HSEsol predicts that CeNaSe2 in R-3m, no. 166 has a magnetization M of 0.25 μ_B/atom.
HSE06+D3(BJ) gives a Te_{I} center in ordered BiSeCl0.5I0.5 in P3m1, no. 156 (1 in every 4 substituted) a calculated largest gap near E_F of 0.777 eV, a calculated energy gap between occupied and unoccupied states of 0.239 eV, a total magnetic moment per cell of 1 μB and a largest on-site spin moment of 0.283 μB.
r2SCAN+rVV10+SOC gives a K_{Hf} center in HfNi2Si2 in I4/mmm, no. 139 (1 in every 5 substituted) an electronic DOS in a window of about ±0.4 eV centered on the Fermi energy of 0.563 states/eV per atom.
HSE06 hybrid DFT predicts that a Pb_{Sn} center in Au2Cu2Sn in P4/mbm, no. 127 (1 in every 6 substituted) has a substitution energy E_sub of 0.25 eV.